| crystal | system | theory | remark | CBM weight on Nb [%] | difference in conduction band edge energy between spin channels (minority minus majority) [eV] |
|---|---|---|---|---|---|
| crystalline InGaZnO4 (R3m) containing 7.7×10²⁰ cm⁻³ of substitutional Nb on 6.25% of the Ga positions | ordered uncharged dopants of point symmetry m, crystal with separate gallium and zinc layers, r2SCAN-optimized lattice of the undoped material, spin-orbit effects ignored | r²SCAN | not checked against measurements; another form is close in energy, and other methods may prefer it | 0.5 | 0.008 |
| Nb-doped ZnO (P63mc, 2.08% of Zn sites substituted, 8.8×10²⁰ cm⁻³) | periodic array of neutral dopants, at the undoped r2SCAN lattice, site symmetry m, no spin-orbit coupling | r²SCAN | not checked against measurements; another form is close in energy, and other methods may prefer it | 0.9 | 0.014 |